Q: What does DFT (r2SCAN) give for Zr7TaSi8 in Cm, monoclinic?
A: The mean distance d_avg of the 7 nearest atoms from the Ta site is 2.735 Å.